{"formula": "the gas-phase reaction WMe6 → WMe5 + Me", "xc": "a collision-limit estimate on ωB97M-V//PBE0-D3(BJ)", "remark": "not checked against measurements", "log10 of an upper bound on the high-pressure rate constant in s⁻¹ at 200 °C": 3.1, "log10 of an upper bound on the high-pressure rate constant in s⁻¹ at 300 °C": 5.9, "log10 of an upper bound on the high-pressure rate constant in s⁻¹ at 400 °C": 7.9}
{"formula": "the gas-phase reaction GaMe2(Me-amd) → GaMe(Me-amd) + Me", "case": "Me-amd: N,N'-dimethylacetamidinato", "xc": "a collision-limit estimate on ωB97M-V//PBE0-D3(BJ)", "remark": "not checked against measurements", "log10 of an upper bound on the high-pressure rate constant in s⁻¹ at 200 °C": -17.5, "log10 of an upper bound on the high-pressure rate constant in s⁻¹ at 300 °C": -11.2, "log10 of an upper bound on the high-pressure rate constant in s⁻¹ at 400 °C": -6.7}
{"formula": "gas-phase reaction TaCl5(thf) → TaCl5 + THF", "case": "thf: tetrahydrofuran", "xc": "a collision-limit estimate on PBE0-D3(BJ)", "remark": "not checked against measurements", "log10 of an upper bound on the high-pressure rate constant in s⁻¹ at 200 °C": 8.3, "log10 of an upper bound on the high-pressure rate constant in s⁻¹ at 300 °C": 10.1, "log10 of an upper bound on the high-pressure rate constant in s⁻¹ at 400 °C": 11.3}
{"formula": "the gas-phase reaction Zr(OMe)4(PMe3) → Zr(OMe)4 + PMe3", "xc": "a collision-limit estimate on ωB97M(2)//PBE0-D3(BJ)", "remark": "not checked against measurements", "log10 of an upper bound on the high-pressure rate constant in s⁻¹ at 200 °C": 12.5}
{"formula": "gas-phase reaction RhI2 → RhI + I", "xc": "a collision-limit estimate on r²SCAN-D4//PBE0-D3(BJ)", "remark": "not checked against measurements; a ground state's spin is unsure; spin-orbit coupling is treated only roughly; the program warned about an electronic state", "log10 of an upper bound on the high-pressure rate constant in s⁻¹ at 200 °C": -8.9, "log10 of an upper bound on the high-pressure rate constant in s⁻¹ at 300 °C": -4.5, "log10 of an upper bound on the high-pressure rate constant in s⁻¹ at 400 °C": -1.4}
{"formula": "gas-phase reaction AuCl(NCMe) → AuCl + MeCN", "case": "NCMe: acetonitrile", "xc": "a collision-limit estimate on CCSD(T)//PBE0-D3(BJ)", "remark": "not checked against measurements", "log10 of an upper bound on the high-pressure rate constant in s⁻¹ at 200 °C": -1.7, "log10 of an upper bound on the high-pressure rate constant in s⁻¹ at 300 °C": 1.7, "log10 of an upper bound on the high-pressure rate constant in s⁻¹ at 400 °C": 4.1}
{"formula": "the gas-phase reaction AsH2(SiMe3) → AsH2 + SiMe3", "xc": "a collision-limit estimate on ωB97M-V//PBE0-D3(BJ)", "remark": "not checked against measurements", "log10 of an upper bound on the high-pressure rate constant in s⁻¹ at 200 °C": -13.9, "log10 of an upper bound on the high-pressure rate constant in s⁻¹ at 300 °C": -8.4, "log10 of an upper bound on the high-pressure rate constant in s⁻¹ at 400 °C": -4.5}
{"formula": "gas-phase reaction SeEtCl → SeCl + Et", "xc": "a collision-limit estimate on r²SCAN-D4//PBE0-D3(BJ)", "remark": "not checked against measurements", "log10 of an upper bound on the high-pressure rate constant in s⁻¹ at 200 °C": -7.5, "log10 of an upper bound on the high-pressure rate constant in s⁻¹ at 300 °C": -2.9, "log10 of an upper bound on the high-pressure rate constant in s⁻¹ at 400 °C": 0.2}
{"formula": "the gas-phase reaction SbMe2(NMe2) → SbMe2 + NMe2", "xc": "a collision-limit estimate on PBE0-D3(BJ)", "remark": "not checked against measurements", "log10 of an upper bound on the high-pressure rate constant in s⁻¹ at 200 °C": -3.8, "log10 of an upper bound on the high-pressure rate constant in s⁻¹ at 300 °C": 0.1, "log10 of an upper bound on the high-pressure rate constant in s⁻¹ at 400 °C": 2.9}
{"formula": "gas-phase reaction CuCl(C2H4) → CuCl + C2H4", "xc": "a collision-limit estimate on r²SCAN-D4//PBE0-D3(BJ)", "remark": "not checked against measurements", "log10 of an upper bound on the high-pressure rate constant in s⁻¹ at 200 °C": -4.6, "log10 of an upper bound on the high-pressure rate constant in s⁻¹ at 300 °C": -0.8, "log10 of an upper bound on the high-pressure rate constant in s⁻¹ at 400 °C": 1.9}
{"formula": "gas-phase reaction AlEt3(NH3) → AlEt3 + NH3", "xc": "a collision-limit estimate on ωB97M(2)//PBE0-D3(BJ)", "remark": "not checked against measurements", "log10 of an upper bound on the high-pressure rate constant in s⁻¹ at 200 °C": 6.6, "log10 of an upper bound on the high-pressure rate constant in s⁻¹ at 300 °C": 8.5, "log10 of an upper bound on the high-pressure rate constant in s⁻¹ at 400 °C": 9.7}
{"formula": "gas-phase reaction Sn(vinyl)Cl3 → SnCl3 + vinyl", "xc": "a collision-limit estimate on PBE0-D3(BJ)", "remark": "not checked against measurements", "log10 of an upper bound on the high-pressure rate constant in s⁻¹ at 200 °C": -13.6, "log10 of an upper bound on the high-pressure rate constant in s⁻¹ at 300 °C": -7.9, "log10 of an upper bound on the high-pressure rate constant in s⁻¹ at 400 °C": -3.9}
{"formula": "gas-phase reaction WF3Cl3 → WF2Cl3 + F", "xc": "a collision-limit estimate on PBE0-D3(BJ)", "remark": "not checked against measurements", "log10 of an upper bound on the high-pressure rate constant in s⁻¹ at 200 °C": -25.2, "log10 of an upper bound on the high-pressure rate constant in s⁻¹ at 300 °C": -17.8, "log10 of an upper bound on the high-pressure rate constant in s⁻¹ at 400 °C": -12.5}
{"formula": "gas-phase reaction Cr(CO)5(thf) → Cr(CO)4(thf) + CO", "case": "thf: tetrahydrofuran", "xc": "a collision-limit estimate on CCSD(T)//PBE0-D3(BJ)", "remark": "not checked against measurements; the program warned about an electronic state", "log10 of an upper bound on the high-pressure rate constant in s⁻¹ at 200 °C": 3.8, "log10 of an upper bound on the high-pressure rate constant in s⁻¹ at 300 °C": 6.3, "log10 of an upper bound on the high-pressure rate constant in s⁻¹ at 400 °C": 8.0}
{"formula": "the gas-phase reaction B2H6 → 2 BH3", "xc": "a collision-limit estimate on r²SCAN-D4//PBE0-D3(BJ)", "remark": "not checked against measurements", "log10 of an upper bound on the high-pressure rate constant in s⁻¹ at 200 °C": -3.2, "log10 of an upper bound on the high-pressure rate constant in s⁻¹ at 300 °C": 0.4, "log10 of an upper bound on the high-pressure rate constant in s⁻¹ at 400 °C": 2.9}
{"formula": "the gas-phase reaction [MoH5]2 → 2 MoH5", "xc": "a collision-limit estimate on ωB97M(2)//PBE0-D3(BJ)", "remark": "not checked against measurements; far from the other functionals", "log10 of an upper bound on the high-pressure rate constant in s⁻¹ at 200 °C": -21.5, "log10 of an upper bound on the high-pressure rate constant in s⁻¹ at 300 °C": -14.4, "log10 of an upper bound on the high-pressure rate constant in s⁻¹ at 400 °C": -9.4}
{"formula": "gas-phase reaction Sc(tBu)3 → Sc(tBu)2 + tBu", "xc": "a collision-limit estimate on PBE0-D3(BJ)", "remark": "not checked against measurements", "log10 of an upper bound on the high-pressure rate constant in s⁻¹ at 200 °C": -6.1, "log10 of an upper bound on the high-pressure rate constant in s⁻¹ at 300 °C": -1.5, "log10 of an upper bound on the high-pressure rate constant in s⁻¹ at 400 °C": 1.8}
{"formula": "gas-phase reaction ZnCl2(AsH3) → ZnCl2 + AsH3", "xc": "a collision-limit estimate on ωB97M-V//PBE0-D3(BJ)", "remark": "not checked against measurements", "log10 of an upper bound on the high-pressure rate constant in s⁻¹ at 200 °C": 12.1, "log10 of an upper bound on the high-pressure rate constant in s⁻¹ at 300 °C": 12.6, "log10 of an upper bound on the high-pressure rate constant in s⁻¹ at 400 °C": 13.0}
{"formula": "gas-phase reaction ZrCp2(OMe)2 → ZrCp2(OMe) + OMe", "xc": "a collision-limit estimate on ωB97M(2)//PBE0-D3(BJ)", "remark": "not checked against measurements", "log10 of an upper bound on the high-pressure rate constant in s⁻¹ at 200 °C": -24.4, "log10 of an upper bound on the high-pressure rate constant in s⁻¹ at 300 °C": -16.9, "log10 of an upper bound on the high-pressure rate constant in s⁻¹ at 400 °C": -11.6}
{"formula": "gas-phase reaction SnF → Sn + F", "xc": "a collision-limit estimate on ωB97M-V//PBE0-D3(BJ)", "remark": "not checked against measurements; spin-orbit coupling is treated only roughly", "log10 of an upper bound on the high-pressure rate constant in s⁻¹ at 200 °C": -36.9, "log10 of an upper bound on the high-pressure rate constant in s⁻¹ at 300 °C": -28.0, "log10 of an upper bound on the high-pressure rate constant in s⁻¹ at 400 °C": -21.6}
{"formula": "gas-phase reaction SnMe3(NH2) → SnMe3 + NH2", "xc": "a collision-limit estimate on ωB97M-V//PBE0-D3(BJ)", "remark": "not checked against measurements", "log10 of an upper bound on the high-pressure rate constant in s⁻¹ at 200 °C": -18.0, "log10 of an upper bound on the high-pressure rate constant in s⁻¹ at 300 °C": -11.8, "log10 of an upper bound on the high-pressure rate constant in s⁻¹ at 400 °C": -7.5}
{"formula": "gas-phase reaction NiCl2(OMe2) → NiCl2 + Me2O", "xc": "a collision-limit estimate on PBE0-D3(BJ)", "remark": "not checked against measurements", "log10 of an upper bound on the high-pressure rate constant in s⁻¹ at 200 °C": 7.5, "log10 of an upper bound on the high-pressure rate constant in s⁻¹ at 300 °C": 9.0, "log10 of an upper bound on the high-pressure rate constant in s⁻¹ at 400 °C": 10.1}
{"formula": "gas-phase reaction ZnH(nPr) → ZnH + nPr", "xc": "a collision-limit estimate on PBE0-D3(BJ)", "remark": "not checked against measurements", "log10 of an upper bound on the high-pressure rate constant in s⁻¹ at 200 °C": -11.8, "log10 of an upper bound on the high-pressure rate constant in s⁻¹ at 300 °C": -6.6, "log10 of an upper bound on the high-pressure rate constant in s⁻¹ at 400 °C": -2.9}
{"formula": "gas-phase reaction Se(NEtMe)2 → Se(NEtMe) + NEtMe", "xc": "a collision-limit estimate on ωB97M-V//PBE0-D3(BJ)", "remark": "not checked against measurements", "log10 of an upper bound on the high-pressure rate constant in s⁻¹ at 200 °C": 1.6, "log10 of an upper bound on the high-pressure rate constant in s⁻¹ at 300 °C": 4.9, "log10 of an upper bound on the high-pressure rate constant in s⁻¹ at 400 °C": 7.2}
{"formula": "gas-phase reaction Ge(OH)2 → Ge(OH) + OH", "xc": "a collision-limit estimate on CCSD(T)//PBE0-D3(BJ)", "remark": "not checked against measurements", "log10 of an upper bound on the high-pressure rate constant in s⁻¹ at 200 °C": -31.1, "log10 of an upper bound on the high-pressure rate constant in s⁻¹ at 300 °C": -22.6, "log10 of an upper bound on the high-pressure rate constant in s⁻¹ at 400 °C": -16.6}
{"formula": "the gas-phase reaction InI2 → InI + I", "xc": "a collision-limit estimate on r²SCAN-D4//PBE0-D3(BJ)", "remark": "not checked against measurements", "log10 of an upper bound on the high-pressure rate constant in s⁻¹ at 200 °C": 2.4, "log10 of an upper bound on the high-pressure rate constant in s⁻¹ at 300 °C": 4.6, "log10 of an upper bound on the high-pressure rate constant in s⁻¹ at 400 °C": 6.2}
{"formula": "gas-phase reaction Ru(PhEt)(C4H6) → Ru(C4H6) + PhEt", "case": "C4H6: butadiene, PhEt: ethylbenzene", "xc": "a collision-limit estimate on CCSD(T)//PBE0-D3(BJ)", "remark": "not checked against measurements", "log10 of an upper bound on the high-pressure rate constant in s⁻¹ at 200 °C": -17.0, "log10 of an upper bound on the high-pressure rate constant in s⁻¹ at 300 °C": -10.5, "log10 of an upper bound on the high-pressure rate constant in s⁻¹ at 400 °C": -6.0}
{"formula": "gas-phase reaction AlCl2(acac) → AlCl(acac) + Cl", "case": "acac: acetylacetonato", "xc": "a collision-limit estimate on r²SCAN-D4//PBE0-D3(BJ)", "remark": "not checked against measurements", "log10 of an upper bound on the high-pressure rate constant in s⁻¹ at 200 °C": -39.8, "log10 of an upper bound on the high-pressure rate constant in s⁻¹ at 300 °C": -29.8, "log10 of an upper bound on the high-pressure rate constant in s⁻¹ at 400 °C": -22.8}
{"formula": "the gas-phase reaction NbOBr3 → NbOBr2 + Br", "xc": "a collision-limit estimate on PBE0-D3(BJ)", "remark": "not checked against measurements", "log10 of an upper bound on the high-pressure rate constant in s⁻¹ at 200 °C": -23.2, "log10 of an upper bound on the high-pressure rate constant in s⁻¹ at 300 °C": -16.1, "log10 of an upper bound on the high-pressure rate constant in s⁻¹ at 400 °C": -11.1}
{"formula": "gas-phase reaction GaCp → Ga + Cp", "xc": "a collision-limit estimate on PBE0-D3(BJ)", "remark": "not checked against measurements", "log10 of an upper bound on the high-pressure rate constant in s⁻¹ at 200 °C": -20.8, "log10 of an upper bound on the high-pressure rate constant in s⁻¹ at 300 °C": -14.1, "log10 of an upper bound on the high-pressure rate constant in s⁻¹ at 400 °C": -9.4}
{"formula": "gas-phase reaction VCl4 → VCl3 + Cl", "xc": "a collision-limit estimate on r²SCAN-D4//PBE0-D3(BJ)", "remark": "not checked against measurements", "log10 of an upper bound on the high-pressure rate constant in s⁻¹ at 200 °C": -19.8, "log10 of an upper bound on the high-pressure rate constant in s⁻¹ at 300 °C": -13.4, "log10 of an upper bound on the high-pressure rate constant in s⁻¹ at 400 °C": -8.8}
{"formula": "gas-phase reaction ZnH(OSiMe3) → ZnH + OSiMe3", "xc": "a collision-limit estimate on CCSD(T)//PBE0-D3(BJ)", "remark": "not checked against measurements", "log10 of an upper bound on the high-pressure rate constant in s⁻¹ at 200 °C": -34.6, "log10 of an upper bound on the high-pressure rate constant in s⁻¹ at 300 °C": -25.5, "log10 of an upper bound on the high-pressure rate constant in s⁻¹ at 400 °C": -19.1}